First-principles data

We ran r2SCAN on V7Ge (space group No. 200) and found that its wavelength (dip in reflectance) is 460 nm and its reflectance (dip in reflectance) is 55 %. We ran r2SCAN on La4Pd12P (space group No. 107) and found that its wavelength (dip in reflectance) is 530 nm and its reflectance (dip in reflectance) is 44 %. We ran r2SCAN on CaPd2Sb2 (space group No. 129) and found that its wavelength (dip in reflectance) is 480 nm and its reflectance (dip in reflectance) is 25 %. When CuInTiSe2S (space group No. 63) is calculated with r2SCAN, the wavelength (dip in reflectance) is 420 nm and the reflectance (dip in reflectance) is 34 %.